First-principles data

PET-OMat-S (machine-learned potential) run on Ni9InSn2 in P4/mmm finished: bulk modulus = 163 GPa
PET-OMat-S (machine-learned potential) run on Cd5Hg2Te7 in R3m, #160 finished: bulk modulus = 34 GPa
MACE-MPA-0 (machine-learned potential) run on Zr3Mn2Pd in P4/mmm, #123 finished: bulk modulus = 118 GPa
DFT-HSE06 run on KYO2 in P63/mmc, at 10 GPa finished: bulk modulus = 130 GPa
r2SCAN+D3(BJ) run on LaClAt2 in R3m, #160 finished: bulk modulus = 20 GPa
PET-MAD-S 1.6 (machine-learned potential) run on SrPb3Po4 in Pm-3m, #221 finished: bulk modulus = 37 GPa
PET-OMAD-S (machine-learned potential) run on Hf3Zr2N5 in C2/m finished: bulk modulus = 256 GPa
DFT-r2SCAN run on A15 Mo3Ge in Pm-3n finished: bulk modulus = 252 GPa